Crystal, Case, Method, Mean Pb–host bond length ⟨d⟩ at a site in the outermost atomic layer [angstrom], avg. Pb-host bond length (Pb in atomic layer 2) [angstrom], Mean length of the Pb atom's bonds to the host (in the third atomic layer (between the dimer rows)) [Å], Mean length of the Pb atom's bonds to the host (in the third atomic layer (under a dimer row)) [Å], Mean length of the Pb atom's bonds to the host (in the fourth atomic layer (between the dimer rows)) [Å], Mean length of the Pb atom's bonds to the host (in the fourth atomic layer (under a dimer row)) [Å]
Cl-covered Si(001)-2×1, "neutral Pb atom on Si's site, 2.36 nm² cell", r2SCAN+rVV10, 2.65, 2.62, 2.59, 2.59, 2.60, 2.56